First-principles data

α-GaN, Sb_Ga, charge +1, spin 1/2, about C3v symmetry, nucleus: Ga with 4 N at 1.95 Å, 3.05 Å from the atom with the most spin; HSE06 hybrid DFT (remark: the isotropic part lacks core polarization); ⁶⁹Ga isotropic hyperfine coupling -7.06 MHz; dipolar hyperfine coupling T(⁶⁹Ga) (A∥ = A_iso + 2T) 0.38 MHz
zinc-blende GaP (space group F-43m), vacancy of Ga next to a vacancy of P, charge -3, spin 1/2, about Cs symmetry, nucleus: Ga with 3 P at 2.39 to 2.41 Å, with the most spin; PBEsol on HSE06 geometries (remark: the isotropic part lacks core polarization); ⁶⁹Ga isotropic hyperfine coupling 2005 MHz; dipolar hyperfine coupling T(⁶⁹Ga) (A∥ = A_iso + 2T) 59.3 MHz